Calculated properties

Crystal & System & Functional & Remark & Result \\
\hline
oxygen-deficient Al-doped rutile TiO$_{2}$ (2 Ti-site Al and 1 O vacancy in 8 f.u.) & lowest arrangement found, (101) film strained 50% of the way to the lattice of RuO2, space group P1, the ideal rutile cell's axes, single domain at 0 K and fixed strain & DFT (LDA) & the same calculation in r2SCAN+rVV10 missed its lab check; undoped rutile TiO2 comes out much too soft & large-signal ε$_{r}$ (E ⊥ film plane, ±1 MV/cm) 58.2; out-of-plane induced polarization at 1 MV/cm (stiffer sense) 4.98 μC cm⁻²; energy density ∫E dP on charging to 1 MV/cm in the stiffer of the two out-of-plane directions 2.45 J/cm³ \\
rutile TiO2 & (001) film at -0.5% biaxial strain, space group P42/mnm, the ideal rutile cell's axes a ≤ b, single domain at 0 K and fixed strain & r²SCAN+rVV10 with PBEsol's Born charges and ε∞ & this method missed its lab check; undoped rutile TiO2 comes out much too soft & large-signal ε$_{r}$ (E ⊥ film plane, ±1 MV/cm) 283; P(1 MV/cm) − P(0) along the film normal 24.93 μC cm⁻²; out-of-plane energy storage density at 1 MV/cm 11.00 J/cm³ \\
rutile cell of 8 TiO$_{2}$ formula units with substitution of 2 V for Ti and 2 N for O & most stable of the configurations considered, sp. gr. P1, a ≤ b (ideal rutile axes), single domain at 0 K, cell fixed at its stress-free shape and volume & DFT-PBEsol & the same calculation in r2SCAN+rVV10 missed its lab check; the cell is polar, so this may be a frozen ferroelectric's response; undoped rutile TiO2 comes out much too soft & effective dielectric constant along the c axis over a ±1 MV/cm field range 83.8; field-induced polarization at 1 MV/cm along c (stiffer field polarity) 6.07 μC cm⁻²; stored energy per unit volume at 1 MV/cm applied along c in the stiffer sense 2.90 J/cm³; field-induced polarisation along c at 1 MV/cm, softer sense 8.60 μC cm⁻²; stored energy density W at E = 1 MV/cm (E ∥ c, softer sense) 4.61 J/cm³ \\
perovskite-phase SrTiO$_{3}$ with C occupying 1 of the Ti sites in 8 formula units & stress-free, space group P1, pseudocubic axes a ≤ b ≤ c, single domain at 0 K and fixed strain & DFT (LDA) & the same calculation in r2SCAN+rVV10 missed its lab check; the cell is polar, so this may be a frozen ferroelectric's response; omits the quantum motion that keeps real SrTiO3 non-polar & secant permittivity along b between ±1 MV/cm 91.1; electric-field-induced polarisation at 1 MV/cm along the stiffer of +b and −b 7.67 μC cm⁻²; stored energy density at 1 MV/cm along the b axis for the stiffer field polarity 3.62 J/cm³; induced polarization along b at 1 MV/cm for the field polarity with the larger response 8.29 μC cm⁻²; stored energy density ∫E dP from 0 to 1 MV/cm along b, on the softer side of the P–E curve 3.90 J/cm³ \\
aluminum-doped TiO$_{2}$ anatase (2 Al in place of titanium and 1 vacant oxygen site in 12 formula units) & most stable ordering identified (C2/m), optimized at zero stress, undistorted anatase axes labeled so that a ≤ b, single-domain state at 0 K and fixed strain & r²SCAN+rVV10 with PBEsol's Born charges and ε∞ & this method missed its lab check & secant permittivity along b between ±1 MV/cm 38.2; induced dielectric polarization P$_{ind}$ (E ∥ b, 1 MV/cm) 3.30 μC cm⁻²; dielectric energy density at an applied field of 1 MV/cm in the b direction 1.64 J/cm³ \\
rutile TiO2 with 2 Al for Ti and 1 O vacancy in 16 formula units & lowest arrangement found, (101) film strained 50% of the way to the lattice of RuO2, space group P1, the ideal rutile cell's axes, single domain at 0 K and fixed strain & DFT (LDA) & the same calculation in r2SCAN+rVV10 missed its lab check; the rutile cell can't hold a distortion that may lower it; for one orientation of the dopants; the cell is polar, so this may be a frozen ferroelectric's response; undoped rutile TiO2 comes out much too soft & large-signal ε$_{r}$ (E ⊥ film plane, ±1 MV/cm) 168; out-of-plane induced polarization at 1 MV/cm (stiffer sense) 14.60 μC cm⁻²; energy density ∫E dP on charging to 1 MV/cm in the stiffer of the two out-of-plane directions 6.07 J/cm³ \\
rutile cell of 8 TiO$_{2}$ formula units with substitution of 1 Be for Ti and 2 F for O & energetically preferred among the configurations studied, no residual stress, space group No. 8 (Cm), a ≤ b (ideal rutile host axes), monodomain at 0 K with strain held fixed & DFT (LDA) & the same calculation in r2SCAN+rVV10 missed its lab check; the cell is polar, so this may be a frozen ferroelectric's response; undoped rutile TiO2 comes out much too soft & effective dielectric constant along the c axis over a ±1 MV/cm field range 83.1; ΔP$_{c}$ at 1 MV/cm 7.27 μC cm⁻²; energy-storage density W at E = 1 MV/cm (E ∥ c) 3.59 J/cm³ \\
Ruddlesden-Popper Sr3Ti2O7 & (001) film at -3% biaxial strain, space group Ccce, the ideal Ruddlesden-Popper cell's axes a ≤ b, single domain at 0 K and fixed strain & DFT-PBEsol & the same calculation in r2SCAN+rVV10 missed its lab check & large-signal ε$_{r}$ (E ⊥ film plane, ±1 MV/cm) 40.5; P(1 MV/cm) − P(0) along the film normal 3.50 μC cm⁻²; out-of-plane energy storage density at 1 MV/cm 1.76 J/cm³ \\
perovskite SrTiO3 with 4 Ca for Sr in 8 formula units & one quasi-random cell, (111) film at 0% biaxial strain, space group P1, pseudocubic axes a ≤ b ≤ c, single domain at 0 K and fixed strain & r²SCAN+rVV10 with PBEsol's Born charges and ε∞ & this method missed its lab check; the perovskite cell's tilts and polarity may come from its cation order; the cell is polar, so this may be a frozen ferroelectric's response; omits the quantum motion that keeps real SrTiO3 non-polar & large-signal ε$_{r}$ (E ⊥ film plane, ±1 MV/cm) 147; out-of-plane induced polarization at 1 MV/cm (stiffer sense) 10.63 μC cm⁻²; energy density ∫E dP on charging to 1 MV/cm in the stiffer of the two out-of-plane directions 4.43 J/cm³ \\
TiO$_{2}$/GeO$_{2}$ superlattice (rutile phase, (001) stacking) & 1 and 3 cation planes in turn, stress-free, space group Cmmm, the ideal rutile cell's axes a ≤ b, single domain at 0 K and fixed strain & DFT-PBEsol & the same calculation in r2SCAN+rVV10 missed its lab check; undoped rutile TiO2 comes out much too soft & dielectric constant perpendicular to the layers from a finite difference between ±1 MV/cm 19.4; P(1 MV/cm) − P(0) normal to the layers 1.63 μC cm⁻²; stored energy density ∫E dP from 0 to 1 MV/cm normal to the layers 0.81 J/cm³ \\
perovskite (SrTiO$_{3}$)_8 cell with Y occupying 2 of the Sr positions and 1 more left vacant & lowest arrangement found, stress-free, space group Pmm2, pseudocubic axes a ≤ b ≤ c, single domain at 0 K and fixed strain & DFT (LDA) & the same calculation in r2SCAN+rVV10 missed its lab check; the cell is polar, so this may be a frozen ferroelectric's response; omits the quantum motion that keeps real SrTiO3 non-polar & secant permittivity along b between ±1 MV/cm 74.4; induced dielectric polarization P$_{ind}$ (E ∥ b, 1 MV/cm) 6.50 μC cm⁻²; dielectric energy density at an applied field of 1 MV/cm in the b direction 3.18 J/cm³ \\
rocksalt MgO with 1 Mg replaced by Be in a supercell of 16 formula units & (111) film at +1% biaxial strain, space group Cm, pseudocubic axes a ≤ b ≤ c, single domain at 0 K and fixed strain & DFT-PBEsol & not checked against measurements; r2SCAN+rVV10 misses the rise in permittivity seen in real (Be,Mg)O films & large-signal ε$_{r}$ (E ⊥ film plane, ±1 MV/cm) 10.6; P(1 MV/cm) − P(0) along the film normal 0.85 μC cm⁻²; out-of-plane energy storage density at 1 MV/cm 0.43 J/cm³ \\
anatase TiO2 with 1 Te for Ti in 16 formula units & stress-free, space group P-4m2, the ideal anatase cell's axes a ≤ b, single domain at 0 K and fixed strain & DFT-PBEsol & the same calculation in r2SCAN+rVV10 missed its lab check; functionals give different space groups; the gap is narrow, which makes responses unsure & secant permittivity along b between ±1 MV/cm 81.2; induced dielectric polarization P$_{ind}$ (E ∥ b, 1 MV/cm) 7.10 μC cm⁻²; dielectric energy density at an applied field of 1 MV/cm in the b direction 3.50 J/cm³ \\
rutile cell of 8 TiO$_{2}$ formula units with substitution of 2 Al for Ti and 2 Cl for O & energetically preferred among the configurations studied, no residual stress, space group No. 8 (Cm), a ≤ b (ideal rutile host axes), monodomain at 0 K with strain held fixed & DFT-PBEsol & the same calculation in r2SCAN+rVV10 missed its lab check; the cell is polar, so this may be a frozen ferroelectric's response; undoped rutile TiO2 comes out much too soft & effective dielectric constant along the c axis over a ±1 MV/cm field range 44.7; field-induced polarization at 1 MV/cm along c (stiffer field polarity) 3.85 μC cm⁻²; stored energy per unit volume at 1 MV/cm applied along c in the stiffer sense 1.91 J/cm³; field-induced polarisation along c at 1 MV/cm, softer sense 3.89 μC cm⁻²; stored energy density W at E = 1 MV/cm (E ∥ c, softer sense) 1.94 J/cm³ \\
Y-substituted BaTiO$_{3}$ perovskite (2 Y replacing Ti, 1 O vacancy, 8-f.u. cell) & lowest-energy config. found, stress = 0, SG P1, pseudocubic a ≤ b ≤ c, single domain, 0 K, const. strain & DFT-PBEsol & the same calculation in r2SCAN+rVV10 missed its lab check & effective dielectric constant along the c axis over a ±1 MV/cm field range 29.2; field-induced polarization at 1 MV/cm along c (stiffer field polarity) 2.43 μC cm⁻²; stored energy per unit volume at 1 MV/cm applied along c in the stiffer sense 1.21 J/cm³; field-induced polarisation along c at 1 MV/cm, softer sense 2.56 μC cm⁻²; stored energy density W at E = 1 MV/cm (E ∥ c, softer sense) 1.29 J/cm³ \\
SrTiO$_{3}$ perovskite & (111) film clamped to the lattice of BaSnO3, space group Cc, pseudocubic axes a ≤ b ≤ c, single domain at 0 K and fixed strain & r²SCAN+rVV10 with PBEsol's Born charges and ε∞ & this method missed its lab check; the cell is polar, so this may be a frozen ferroelectric's response; omits the quantum motion that keeps real SrTiO3 non-polar & large-signal ε$_{r}$ (E ⊥ film plane, ±1 MV/cm) 32.6; out-of-plane induced polarization at 1 MV/cm (stiffer sense) 2.79 μC cm⁻²; energy density ∫E dP on charging to 1 MV/cm in the stiffer of the two out-of-plane directions 1.40 J/cm³ \\